compound, case, method, remark, result
bare TiN(100), "C atom (bonded to H and 2 C; one of 5 alike) of intact adsorbed PhSH, coverage 0.86 per nm²", r2SCAN+rVV10, -, "length of the C–H bond 1.08 Å; interatomic distance between bonded C atoms 1.39 Å; height along the surface normal, measured from the adsorbate-free slab's topmost heavy atom 3.1 Å"
monoclinic (P21/c) ZrO2 where La and Ce occupy 6.25% and 3.12% of the cation sites and compensating vacancies occupy 1.56% of the O sites, "zero stress, one Zr29La2CeO63 special quasirandom structure (SQS)", DFT-PBEsol, not checked against measurements, short lattice constant of the pseudocubic cell 5.164 Å; intermediate axis length of the pseudocubic unit cell 5.253 Å; maximum pseudocubic lattice parameter 5.307 Å